| Crystal | Symmetry | Theory | Calculated band gap Eg [eV] |
|---|---|---|---|
| PtPdSTe | R3m | LDA (VWN) | 0.00 |